DFT results

compound  space group  system  theory  remark  result
Hf3S5Se  Cm  +2.25% shear strain between [010] and [100]  r²SCAN+D3(BJ)  -  directional harmonic mean hole mass ⟨1/m_h*⟩⁻¹ 0.408 m₀; strain energy E_s 0.848 meV atom⁻¹; stress in shear 0.539 GPa
YMn2B6  Immm  -  TM  -  DOS near E_F (about ±0.2 eV) 0.400 states/eV per atom; spin polarization around the Fermi energy -24.27 %; maximum local spin moment 1.159 μ_B
PdNi3Au3In3  P3m1  -  TASK  -  calculated VBM–CBM gap 0.00 eV
Mg3CdHf4Co6  Pm  -  r2SCAN  -  average volume per atom 16.0 Å3/atom
TaSn3Se8  P3m1  -  HSE06  doubtful: it includes the strain energy of another functional's geometry  ΔH_f -0.47 eV per atom
CoNi2Ga3  P4/mmm  -  LDA  doubtful: it includes the strain energy of another functional's geometry  ΔH_f -0.40 eV per atom
Sn2MnTe4  C2/m  magnetic configuration: parallel  N12-SX  -  magnetic moment per atom 0.50 Bohr magnetons per atom
Co5PdNi2  R3m  -  SevenNet-l3i5 (machine-learned potential)  -  average volume per atom 11.6 Å3/atom
PuCl3  P63/m  -  SCAN+rVV10  doubtful  DOS near E_F (about ±0.2 eV) 1.331 states/eV per atom; spin polarization around the Fermi energy 100 %
La2Fe2SiGe3  Cm  -  PET-OMat-S (machine-learned potential)  -  bulk modulus K 89 GPa
Au2Ag2Ga  P4/mbm  -3% [110] uniaxial strain  TASK  -  DOS near E_F (about ±0.2 eV) 0.276 states/eV per atom
RhCu11  C2/m  -  PET-OMat-S (machine-learned potential)  -  polycrystalline shear modulus in the Voigt-Reuss-Hill approximation 51.41 GPa; Hill Young's modulus E_H 138.4 GPa; ν_VRH 0.346; polycrystalline P-wave velocity 4.864 km s⁻¹; transverse elastic wave velocity in the polycrystal 2.363 km s⁻¹; Debye temperature from elastic wave velocities 344.8 K